Computed values

the (101) LaAuO surface [P4/nmm] (film thickness 7.0 Å) was studied in r2SCAN, where its electron affinity χ equals 2.9 eV. A freestanding sheet of Sc2Se3 [R-3m] (2-layer) was studied in vdW-DF, where its electron affinity χ equals 4.8 eV. Within rVV10, a freestanding sheet of InBiS [C2/m] (5-layer) is found to have an electron affinity χ of 4.5 eV. Within r2SCAN+D3(BJ), the (010) La3ScO6 surface [Amm2] (film thickness 14.0 Å) is found to have an electron affinity χ of 1.5 eV. the (010) SrCuInS3 surface [P21/m] (film thickness 7.8 Å) was studied in HISS, where its electron affinity χ equals 2.9 eV. A freestanding sheet of Ga2SeS [P2/m] (1 monolayer) was studied in r2SCAN+D4, where its electron affinity χ equals 3.6 eV. Within HSE06+D3(BJ), a freestanding sheet of TeAsCl [P3m1] (1 monolayer) (remark: doubtful) is found to have an electron affinity χ of 3.4 eV. Within PBEsol, the (110) ThIrBi surface [F-43m] (film thickness 4.8 Å) is found to have an electron affinity χ of 3.2 eV. Within PBEsol, the (11-20) MgLu2TiO6 surface [R-3] (film thickness 10.9 Å) is found to have an electron affinity χ of 2.9 eV. the (110) BeCd2O3 surface [Cmc21] (film thickness 15.0 Å) was studied in HSE06, where its electron affinity χ equals 4.4 eV. As measured, AgCl (Fm-3m) has an electron affinity of 3 eV. Within mTASK, the (100) surface of AgCl [P42/mnm] (7.1 Å film) is found to have an electron affinity χ of 2.8 eV. Within PBEsol, the (11-20) Li6AsSb surface [P-6m2] (film thickness 4.5 Å) is found to have an electron affinity χ of 2.5 eV. the (11-20) AgF2H surface [R-3m] (film thickness 5.5 Å) was studied in r2SCAN, where its electron affinity χ equals 3.6 eV. Within HSE06, a (100) film of Ba2MgF6 (about 8 Å thick (on the ordered crystal's own axes)) is found to have an electron affinity χ of 1.1 eV. A freestanding sheet of YInI6 was studied in r2SCAN+D3(BJ), where its electron affinity χ equals 4.6 eV. the (100) Sc2Se2Te surface [Immm] (film thickness 5.9 Å) was studied in r2SCAN, where its electron affinity χ equals 4.5 eV. Within mBEEF, Ge substituting for B in a sheet of AgBSe2 (1 in 8) is found to have an electron affinity χ of 5.1 eV. the (010) Ag2CrGaF8 surface [Cmmm] (film thickness 3.8 Å) was studied in HISS, where its electron affinity χ equals 3.6 eV. Within HISS, a freestanding sheet of GeTe (remark: doubtful) is found to have an electron affinity χ of 3.4 eV. Within HSEsol, a slab cut parallel to the (0001) plane of LaBr3 (thickness: approx. 11 Å) is found to have an electron affinity χ of 2.7 eV. the (100) RbNaS surface [P4/nmm] (film thickness 11.6 Å) was studied in SCAN, where its electron affinity χ equals 1.5 eV. the (010) Mg2CdSe3 surface [Cc] (film thickness 19.0 Å) was studied in TASK, where its electron affinity χ equals 2.8 eV. Within HISS+SOC, a freestanding sheet of Ga2TeS [P63mc] (2-layer) (remark: doubtful) is found to have an electron affinity χ of 3.5 eV. Within r2SCAN+D3(BJ), a freestanding sheet of Mg2Al2S2Se3 [P-3m1] (2-layer) is found to have an electron affinity χ of 3.0 eV. the (001) Rb2PdN2O4Cl2 surface [Cmce] (film thickness 11.6 Å) was studied in PBEsol, where its electron affinity χ equals 4.2 eV. the (100) Li2TlMnBr6 surface [P-1] (film thickness 15.6 Å) was studied in HSE06 (remark: doubtful: the cells may differ in a second way, such as a distortion that only some of them made, so their differences needn't come from the stated change), where its electron affinity χ equals 6.4 eV. the (11-20) InAl3PAs3 surface [P3m1] (film thickness 6.1 Å) was studied in r2SCAN+D3(BJ), where its electron affinity χ equals 4.4 eV. Within MS0, the (010) surface of MgHg2SeTe2 [Cm] (9.0 Å film) is found to have an electron affinity χ of 4.1 eV. the (010) VO2 surface [P-1] (film thickness 15.0 Å) was studied in HSE06 (remark: doubtful), where its electron affinity χ equals 4.6 eV. Within r2SCAN, a freestanding sheet of As2O3 is found to have an electron affinity χ of 2.1 eV. Within r2SCAN, the (001) BaCuAs surface [P213] (film thickness 6.6 Å) is found to have an electron affinity χ of 1.8 eV. Within r2SCAN+rVV10, the (001) CsBH4 surface [F-43m] (film thickness 14.4 Å) is found to have an electron affinity χ of 0.9 eV.